DFT results

Q: What does HSE06 give for the Cd-Zn-Al compound Cd4Zn2Al [No. 139]?
A: The near-Fermi-level density of states (DOS, window half-width ≈ 0.2 eV) is 0.337 states/eV per atom.

Task: estimate the HSEsol+SOC result for Hf2Pd3Ag [P4mm] (+1% uniaxial strain along [001], other dimensions held).
Answer: near-Fermi-level density of states (DOS, window half-width ≈ 0.2 eV) 0.264 states/eV per atom, strain energy 1.473 meV/atom and σ (uniaxial, tension positive) 2.695 GPa

Task: estimate the vdW-DF2 result for yttrium ruthenium rhodium arsenide (YRuRhAs2) [No. 119].
Answer: near-Fermi-level density of states (DOS, window half-width ≈ 0.2 eV) 0.644 states/eV per atom

Q: What does r2SCAN give for the Ag-Sc-In compound AgSc2In [No. 47]?
A: The near-Fermi-level density of states (DOS, window half-width ≈ 0.2 eV) is 0.687 states/eV per atom, the average band velocity magnitude at E_F is 3.309 10⁵ m/s, the directionally averaged bare plasma frequency is 3.837 eV and the direction-averaged ρλ is 14.69 10⁻¹⁶ Ω m².